Simulation summary

crystal & space group & system & theory & remark & energy relative to the Cm order with 100% unlike pairs [meV/atom] \\
\hline
Si$_{4}$CSn$_{2}$Ge & P1 & Cm ordered phase, 33% dissimilar pairs & PET-OMAD-S (machine-learned potential) & - & -3.191 \\
Ag2ZnSnS3Te & Cm & Cm order with 50% unlike pairs & HSE & doubtful: it includes the strain energy of another functional's geometry & 43.38 \\